First-principles data

Crystal	Space group	Case	Functional	Result
Mg₂Ir₃Zn₃(010) slab	Amm2, #38	17.8 Å film	r2SCAN+SOC	electronic density of states near the Fermi level (within about 0.2 eV) 0.509 states/eV per atom
Nb₆Mo₅Ru(001) slab	Immm, #71	20.3 Å film	rev-vdW-DF2	electronic density of states near the Fermi level (within about 0.2 eV) 0.722 states/eV per atom
Zr₂VCN₂(010) slab	Imm2, #44	6.7 Å film	r2SCAN	electronic density of states near the Fermi level (within about 0.2 eV) 0.221 states/eV per atom; spin polarisation in the vicinity of the Fermi level -14.15 %; maximum spin magnetic moment on a single atom 1.507 μB
Mo₂SeTe₃	Pm, #6	-	optB86b-vdW	electronic density of states near the Fermi level (within about 0.2 eV) 0.314 states/eV per atom
BiTeSe₄	P2/m, #10	isolated sheet, 2 layers	r2SCAN+D3(BJ)	electronic density of states near the Fermi level (within about 0.2 eV) 0.450 states/eV per atom
Y₆PtZn₅(010) slab	Cmmm, #65	22.3 Å film	r2SCAN+SOC	electronic density of states near the Fermi level (within about 0.2 eV) 0.687 states/eV per atom
Sc₃CuAl₂(101) slab	P4/mmm, #123	6.1 Å film	r2SCAN	electronic density of states near the Fermi level (within about 0.2 eV) 0.772 states/eV per atom
Sr₆Pt₂Pd	P3̄1m, #162	-	LDA	electronic density of states near the Fermi level (within about 0.2 eV) 0.492 states/eV per atom
CaNiO3	I4/mcm	-	HSE06	electronic density of states near the Fermi level (within about 0.2 eV) 0.179 states/eV per atom; maximum spin magnetic moment on a single atom 0.802 μB
Rh₂In₉(001) slab	P2₁/c, #14	4.8 Å film	r2SCAN	electronic density of states near the Fermi level (within about 0.2 eV) 0.539 states/eV per atom
HfAuCuIn	F-43m	(110) surface, 9.2 Å film	r2SCAN+SOC	electronic density of states near the Fermi level (within about 0.2 eV) 0.439 states/eV per atom
V4Rh	C2/m	(010) surface, 8.3 Å film	r2SCAN+SOC	electronic density of states near the Fermi level (within about 0.2 eV) 1.114 states/eV per atom
In₈Sn	I4/mmm, #139	-	PBEsol	electronic density of states near the Fermi level (within about 0.2 eV) 0.438 states/eV per atom
ScPtAgZn	F4̄3m, #216	-	LDA	electronic density of states near the Fermi level (within about 0.2 eV) 0.509 states/eV per atom; mean magnitude of the group velocity on the Fermi surface 6.383 10⁵ m/s
CsCl-type iron monosilicide(110) slab	-	9.7 Å film	WC	electronic density of states near the Fermi level (within about 0.2 eV) 0.519 states/eV per atom
Zr₄Ag	I4/mmm, #139	-	HISS	electronic density of states near the Fermi level (within about 0.2 eV) 0.692 states/eV per atom